Simulation summary

Ba10InAl10Bi (Pmm2) (+1.6% biaxial strain in the (001) plane) was studied in DFT-PBE, where its D(E) averaged from about 0.4 eV below to about 0.4 eV above E$_F$ equals 0.532 states/eV per atom.